Calculated properties

cyclo[C(CH2CH3)CH2CHCHCHCH] surface species on ruthenium (0001) | RPBE//rev-vdW-DF2 (remark: the same calculation in rev-vdW-DF2 missed its lab check) | formation energy w.r.t. CH4(g) + H2(g): 8.21 eV